Q: What does r²SCAN molecular dynamics give for the recoil ejection of F from the surface of fluorinated rutile SnO2(110), with 4.7 terminal F and 4.7 bridging F per nm² (single recoil event of 4.687 eV, outermost F knocked outward at 0° to the surface normal, 1 F-Sn bond to the substrate, 1.29 nm² supercell at 0 K)?
A: The restoring force F acting on the recoiling F atom at 8.31 fs is 3.72 eV/Å, the restoring force F acting on the recoiling F atom at 19.38 fs is 2.49 eV/Å, the restoring force F acting on the recoiling F atom at 35.59 fs is 1.01 eV/Å and the restoring force F acting on the recoiling F atom at 56.59 fs is 0.37 eV/Å.